Computed values

Calculations on substitutional Ni in C in No. 227 (charge +1, 1 unpaired electron) with DFT (r2SCAN) (remark: rough, as its spin state depends on the k-points; rough, as a distortion around the defect is nearly unstable) yield a minimum principal value of the onsite force-constant tensor Φii of the nickel atom of 29.0 eV/Å², an intermediate principal on-site spring constant k_mid of nickel of 29.0 eV/Å² and an on-site force constant of Ni along the stiffest direction of 41.2 eV/Å².
With DFT (r2SCAN), we obtain for Ni on C's site in 3C-SiC in F-43m (charge +2, Ni relaxed off the site, like an interstitial beside a vacancy) a minimum principal value of the onsite force-constant tensor Φii of the nickel atom of 10.4 eV/Å², an intermediate principal on-site spring constant k_mid of nickel of 18.3 eV/Å² and an on-site force constant of Ni along the stiffest direction of 18.3 eV/Å².
With DFT (r2SCAN), we obtain for Ni on Si's site in diamond cubic Si in Fd-3m (neutral) (remark: rough, as its electronic state depends on the k-points; rough, as an atom is too loosely held to be harmonic) a minimum principal value of the onsite force-constant tensor Φii of the nickel atom of 9.5 eV/Å², an intermediate principal on-site spring constant k_mid of nickel of 9.8 eV/Å² and an on-site force constant of Ni along the stiffest direction of 15.8 eV/Å².
Calculations on a substitutional Ni impurity at the Si site in zinc-blende Ge0.5Si0.5 (ordered model, neutral) with DFT (r2SCAN) (remark: rough, as its electronic state depends on the k-points) yield a minimum principal value of the onsite force-constant tensor Φii of the nickel atom of 8.8 eV/Å², an intermediate principal on-site spring constant k_mid of nickel of 8.9 eV/Å² and an on-site force constant of Ni along the stiffest direction of 14.5 eV/Å².